FrSb(PO4)2 [P-3] by r²SCAN+SOC → valence spin splitting 0.00 meV, valence spin splitting coefficient α 0.00 eV Å, conduction spin splitting 0.00 meV, conduction spin splitting coefficient α 0.00 eV Å
Cd<sub>2</sub>Br<sub>3</sub>Cl [No. 6] by r²SCAN+SOC → valence spin splitting 6 meV, valence spin splitting coefficient α 0.14 eV Å, conduction spin splitting 0.00 meV, conduction spin splitting coefficient α 0.07 eV Å
MgScInCl6 [P-31c] by r²SCAN+SOC → valence spin splitting 0.00 meV, valence spin splitting coefficient α 0.00 eV Å, conduction spin splitting 0.00 meV, conduction spin splitting coefficient α 0.00 eV Å
Bi<sub>7</sub>Ti<sub>4</sub>TaO<sub>21</sub> [No. 5] by r²SCAN+SOC → valence spin splitting 1 meV, conduction spin splitting 0.00 meV, conduction spin splitting coefficient α 0.05 eV Å
AuAlS2 [R-3m] by r²SCAN+SOC → valence spin splitting 0.00 meV, valence spin splitting coefficient α 0.00 eV Å, conduction spin splitting 0.00 meV, conduction spin splitting coefficient α 0.00 eV Å
Na<sub>7</sub>Al<sub>3</sub>O<sub>8</sub> [No. 2] by r²SCAN+SOC → valence spin splitting 0.00 meV, valence spin splitting coefficient α 0.00 eV Å, conduction spin splitting 0.00 meV, conduction spin splitting coefficient α 0.00 eV Å
H<sub>2</sub>BOF<sub>3</sub>·H<sub>2</sub>O [No. 14] by r²SCAN+SOC → valence spin splitting 0.00 meV, valence spin splitting coefficient α 0.00 eV Å, conduction spin splitting 0.00 meV, conduction spin splitting coefficient α 0.00 eV Å
Tl<sub>2</sub>Ag<sub>2</sub>PdO<sub>6</sub> [No. 12] by r²SCAN+SOC → valence spin splitting 0.00 meV, valence spin splitting coefficient α 0.00 eV Å, conduction spin splitting 0.00 meV, conduction spin splitting coefficient α 0.00 eV Å
CaSn<sub>2</sub>P<sub>2</sub> [No. 194] by r²SCAN+SOC → valence spin splitting 0.00 meV, valence spin splitting coefficient α 0.00 eV Å, conduction spin splitting 0.00 meV, conduction spin splitting coefficient α 0.00 eV Å
CsLiSeO<sub>4</sub> [No. 159] by r²SCAN+SOC → valence spin splitting 0.00 meV, conduction spin splitting 0.00 meV
GaAl<sub>3</sub>O<sub>6</sub> [No. 2] by r²SCAN+SOC → valence spin splitting 0.00 meV, valence spin splitting coefficient α 0.00 eV Å, conduction spin splitting 0.00 meV, conduction spin splitting coefficient α 0.00 eV Å
K<sub>2</sub>CuSbCl<sub>6</sub> [No. 1] by r²SCAN+SOC → valence spin splitting 40 meV, conduction spin splitting 22 meV, conduction spin splitting coefficient α 0.25 eV Å